| compound | symmetry | method | conduction-band effective mass [mₑ] |
|---|---|---|---|
| Na2Sc2ZrS6 | C2/m | r2SCAN | 0.76 |
| ZnNiMnO(PO4)2 | Pnma | r2SCAN+U | 1.00 |
| monoclinic C8H2O4F4·2H2O | P2_1/c | r2SCAN+rVV10 | 6.20 |
| triclinic C10H26Cl2MgN6O8 | P-1 | r2SCAN+rVV10 | 5.60 |